Simulation summary

transition-state theory on r2SCAN+rVV10 gives the reaction O-H* + MoCl5 → O-MoCl4* + HCl at a full inhibitor layer of butylphosphonic acid (bound by BuPO3H2 + OH* → PC4H10O3* + H2O; 0.7 per nm²) on methylated amorphous SiO2 (a model of SiOCH), with 2.8 Si-CH3 and 1.4 OH per nm² (1.45 nm² cell, gas at 10 Pa) (remark: not checked against measurements; one patch of a glass that a learned potential made; the slab may have a lower form; with estimated vibrations) a log10 of the net rate per site in s⁻¹, ignoring competing reactions (250 °C) of -16.4, a log10 of the net rate per site in s⁻¹, ignoring competing reactions (400 °C) of -12.7 and a log10 of the net rate per site in s⁻¹, ignoring competing reactions (550 °C) of -10.6. transition-state theory on HSE06-D3(BJ)//r2SCAN+rVV10 predicts that the reaction O-H* + HfCp(NMe2)3 → O-Hf(C5H5)(NMe2)2* + HNMe2 (HfCp(NMe2)3 = (cyclopentadienyl)tris(dimethylamido)hafnium) at a full inhibitor layer of ethanol (bound by EtOH + OH* → C2H5O* + H2O; 5.9 per nm²) on amorphous HfO2 with 6.7 OH per nm² (1.19 nm² cell, gas at 10 Pa) (remark: not checked against measurements; a surface atom is drawn up, over an unknown barrier; an unconfirmed saddle; one patch of a glass that a learned potential made; with estimated vibrations) has a log10 of the net rate per site in s⁻¹, ignoring competing reactions (150 °C) of -27.5, a log10 of the net rate per site in s⁻¹, ignoring competing reactions (250 °C) of -23.6 and a log10 of the net rate per site in s⁻¹, ignoring competing reactions (350 °C) of -21.0. transition-state theory on r2SCAN+rVV10 gives the reaction MoCl5 → MoCl4* + Cl* at a full inhibitor layer of 1-octanethiol (bound by OctSH + OH* → C8H17S* + H2O; 4.5 per nm²), less one molecule per cell, on a-Al₂O₃ with an OH site density of 7.2 sites/nm² (1.11 nm² cell, gas at 10 Pa) (remark: not checked against measurements; a product has no bond to the surface, and might desorb; a surface atom is drawn up, over an unknown barrier; from a constrained structure, not a true saddle; one patch of a glass that a learned potential made; the product can fall back, so it assumes a further step that takes 1 s; the slab has a lower form; with estimated vibrations) a log10 of the net rate per site in s⁻¹, ignoring competing reactions (250 °C) of -9.0, a log10 of the net rate per site in s⁻¹, ignoring competing reactions (400 °C) of -10.1 and a log10 of the net rate per site in s⁻¹, ignoring competing reactions (550 °C) of -10.7. transition-state theory on optB88-vdW//r2SCAN+rVV10 predicts that the reaction HCOOH → CHO2* + H* (by C-H scission) on clean (0001) facet of Ru (1.01 nm² cell, gas at 10 Pa) (remark: r2SCAN+rVV10 missed its lab check on sticking probabilities; a lower path may exist; assumes that the H is carried off; the saddle may be that of another motion) has a log10 of the net rate per site in s⁻¹, ignoring competing reactions (150 °C) of 4.1, a log10 of the net rate per site in s⁻¹, ignoring competing reactions (250 °C) of 3.2, a log10 of the net rate per site in s⁻¹, ignoring competing reactions (350 °C) of 2.6 and a log10 of the net rate per site in s⁻¹, ignoring competing reactions (450 °C) of 2.2. transition-state theory on r2SCAN+rVV10 predicts that the reaction Ru(PhEt)(Et-chd) → Ru(PhEt)* + Et-chd (Ru(PhEt)(Et-chd) = (1-ethyl-1,4-cyclohexadiene)(ethylbenzene)ruthenium) at a full inhibitor layer of acetylacetone (enol) (bound by Hacac + NH2* → C5H7O2* + NH3; 3.4 per nm²), less one molecule per cell, on a-Si₃N₄ with 4.3 NH₂/nm² and 4.3 NH/nm² (1.16 nm² cell, gas at 10 Pa) (remark: not checked against measurements; from a constrained structure, not a true saddle; its edge-sharing tetrahedra may be unusually reactive; one patch of a glass that a learned potential made; the slab has a lower form; with estimated vibrations) has a log10 of the net rate per site in s⁻¹, ignoring competing reactions (150 °C) of -21.4, a log10 of the net rate per site in s⁻¹, ignoring competing reactions (250 °C) of -16.3 and a log10 of the net rate per site in s⁻¹, ignoring competing reactions (350 °C) of -12.8. transition-state theory on rev-vdW-DF2//r2SCAN+rVV10 predicts that the reaction Mo(CO)6 → Mo(CO)5* + CO* at a full inhibitor layer of CF3COOH (bound by CF3COOH → C2OF3* + O* + ½ H2; 3.4 per nm²) on bare W(110) (1.48 nm² cell, gas at 10 Pa) (remark: not checked against measurements; a higher saddle may lie on the way; the inhibitors move aside, over an unknown barrier; the product can fall back, so it assumes a further step that takes 1 s; with estimated vibrations) has a log10 of the net rate per site in s⁻¹, ignoring competing reactions (150 °C) of -13.1, a log10 of the net rate per site in s⁻¹, ignoring competing reactions (250 °C) of -13.6 and a log10 of the net rate per site in s⁻¹, ignoring competing reactions (350 °C) of -13.9.